- Cu (copper) [Fm3̄m], atomic fluorine adsorbed on the (100) surface, stepped (9 1̄ 1) surface without reconstruction, 11.4 Å terraces, step edges parallel to [011], one F for every 7.6 Å of step, at the terrace center and 4-fold coordinated by terrace Cu: RPBE on rescaled PBEsol geometries (remark: not checked against measurements) energy relative to the most stable terrace site 0.06 eV